Compound & Space group & Theory & Formation enthalpy [eV/atom] \\
\hline
La4Cu8Ge2SbP5 & Fmm2 & r2SCAN & -0.74 \\
V12Mo2SiGe & Fm-3, no. 202 & PBEsol & -0.22 \\